| formula | symmetry | case | theory | remark | surface energy [J/m^2] |
|---|---|---|---|---|---|
| tetragonal MoO6Sn2 | P42/mnm | (001) surface, 9.7 Å thick | MACE-MPA-0 (machine-learned potential) | - | 0.99 |
| TaNi5 | Cmmm | (100) surface, 3.6 Å film | HSE | doubtful: it includes the strain energy of another functional's geometry | 2.51 |
| monoclinic AsIn3S3 | Cm | (010) surface, 4.0 Å thick | HSE | - | 0.29 |
| Zr2RhAu6 | C2/m | (100) surface, 12.0 Å film | r²SCAN | - | 1.32 |
| monoclinic BaInPd | C2/m | (001) surface, 17.1 Å thick | HSE | doubtful: it includes the strain energy of another functional's geometry | 0.41 |
| tetragonal AgAl2Ni | P4/mmm | (110) surface, 10.2 Å thick | MACE-MPA-0 (machine-learned potential) | - | 1.12 |
| trigonal InO3Si | P-31m | (11-20) surface, 9.5 Å thick | GGA-PBEsol | - | 0.97 |
| orthorhombic AlBaCu2 | Pmmn | (010) surface, 3.5 Å thick | HSE | doubtful: it includes the strain energy of another functional's geometry | 0.89 |
| monoclinic BrHNa2O | P21/m | (010) surface, 7.4 Å thick | HSE | - | 0.27 |
| KTcO3 | P21/m | (001) surface, 19.6 Å film | r²SCAN | doubtful: it includes the strain energy of another functional's geometry | 0.13 |
| CaBi | P63/mmc | (10-10) surface, 16.8 Å film | r²SCAN | - | 0.54 |
| RuPd5GeSi2 | Amm2 | (110) surface, 5.2 Å film | HSE | doubtful: it includes the strain energy of another functional's geometry | 1.55 |
| trigonal CrRbSe2 | P-3m1 | (11-20) surface, 3.8 Å thick | r²SCAN | - | 0.37 |
| trigonal BaCa2P2 | P-3m1 | (10-11) surface, 3.6 Å thick | r2SCAN+D3(BJ)-ATM+SOC | doubtful: it includes the strain energy of another functional's geometry | 0.62 |
| Ti4Ir3 | P63/m | (10-10) surface, 12.9 Å film | GGA-PBEsol | - | 2.51 |
| tetragonal AgAlGa2La | I-4m2 | (100) surface, 8.5 Å thick | SG4 | - | 1.40 |
| tetragonal Au4Cu3 | I4/mmm | (100) surface, 5.8 Å thick | HSE | doubtful: it includes the strain energy of another functional's geometry | 1.03 |
| Ta2WO6 | P42/mnm | (001) surface, 12.7 Å film | GGA-PBEsol | - | 2.04 |
| tetragonal PtSi | I4/mcm | (101) surface, 8.0 Å thick | r²SCAN | - | 1.52 |
| orthorhombic NiPTa | Pnma | (010) surface, 7.1 Å thick | PET-MAD-S 1.6 (machine-learned potential) | - | 2.28 |
| cubic CSb2Ti6 | Fm-3m | (101) surface, 4.8 Å thick | BEEF-vdW | doubtful: it includes the strain energy of another functional's geometry | 1.44 |
| cubic F6GeK2 | - | (110) surface, 8.7 Å thick | HSE | - | 0.16 |
| TaVB4 | P6/mmm | (11-20) surface, 7.6 Å film | r2SCAN+D3(BJ)-ATM+SOC | - | 3.07 |
| rhombohedral AuPt2Sn4 | R-3m | (10-11) surface, 11.3 Å thick | DFT-LDA | doubtful: it includes the strain energy of another functional's geometry | 0.83 |